crystal & space group & method & theoretical minimum vertical band gap [eV] \\
\hline
Sc$_7$GaN$_8$ & No. 65 & HSE & 1.328 \\
indium vanadate-III & - & DD-PBE0 & 5.577 \\